First-principles data

compound & functional & remark & result \\
\hline
*CH3CH2OH → *CH3CHOH + *H over Ru(0001) & optB88-vdW//rev-vdW-DF2 & not checked against measurements & reaction energy (each species adsorbed separately) -0.07 eV \\
gas-phase ion-pair dissociation e⁻ + AlH2(OH2) → AlH(OH2)⁺ + H⁻ + e⁻ & ωB97M-V//ωB97X-D3(BJ) & not checked against measurements & thermochemical threshold energy at 0 K 8.26 eV \\